[HSE06 hybrid DFT] alpha-quartz GeO2 (P3_121, #152), complex of a hydrogen interstitial defect and a substitutional hafnium impurity at the germanium site (H(i)–Hf(Ge)), charge 0, spin 1/2, about C1 symmetry, nucleus: H with 1 O at 0.98 Å, part of the defect, 2.73 Å from the atom with the most spin (remark: this charge is never the stable one): ¹H isotropic hyperfine coupling constant = 16.6 MHz, axial component b of the ¹H hyperfine tensor (with A∥ = a + 2b) = 8.27 MHz, spin density integrated over the atom's Voronoi cell = 0.017 electrons, s contribution to the site's PAW-sphere spin magnetisation = 0.004 electrons, net p-electron spin within the atom's projector augmented-wave sphere = 0.002 electrons
[DD-PBE0 on HSE06 geometries] w-AlN, complex of a hydrogen interstitial defect and a substitutional lithium impurity at the aluminum site (H(i)–Li(Al)), charge 0, spin 1/2, about Cs symmetry, nucleus: H with 1 N at 1.01 Å and 1 Li at 1.83 Å, part of the defect, 2.77 Å from the atom with the most spin: ¹H isotropic hyperfine coupling constant = 0.96 MHz, axial component b of the ¹H hyperfine tensor (with A∥ = a + 2b) = 3.54 MHz, spin density integrated over the atom's Voronoi cell = 0.004 electrons
[r2SCAN on HSE06 geometries] zinc-blende GaAs (F-43m, #216), complex of a hydrogen interstitial defect and a substitutional boron impurity at the gallium site (H(i)–B(Ga)), charge 0, spin 1/2, about C3v symmetry, nucleus: H with 1 B at 1.23 Å, part of the defect, 2.02 Å from the atom with the most spin: ¹H isotropic hyperfine coupling constant = 45.1 MHz, axial component b of the ¹H hyperfine tensor (with A∥ = a + 2b) = 21.6 MHz, spin density integrated over the atom's Voronoi cell = 0.119 electrons
[DD-PBE0 on HSE06 geometries] h-BN (P6_3/mmc, #194), complex of a hydrogen interstitial defect and a substitutional carbon impurity at the nitrogen site (H(i)–C(N)), at the measured lattice, charge -1, spin 1/2, about C3v symmetry, nucleus: H with 1 C at 1.29 Å, part of the defect and with the most spin (remark: this charge is never the stable one): ¹H isotropic hyperfine coupling constant = 230 MHz, axial component b of the ¹H hyperfine tensor (with A∥ = a + 2b) = 21.1 MHz, spin density integrated over the atom's Voronoi cell = 0.191 electrons
[PBEsol on HSE06 geometries] theta-Al2O3, complex of a hydrogen interstitial defect and a substitutional magnesium impurity at the aluminum site (H(i)–Mg(Al)), charge +1, spin 1/2, on the Al site with 6 O at a mean 1.93 Å, about C1 symmetry, nucleus: H with 1 O at 0.98 Å, part of the defect, 3.67 Å from the atom with the most spin (remark: HSE06, which gave the structure, may spread the hole too far): ¹H isotropic hyperfine coupling constant = 0.12 MHz, axial component b of the ¹H hyperfine tensor (with A∥ = a + 2b) = 0.78 MHz, spin density integrated over the atom's Voronoi cell = 0.000 electrons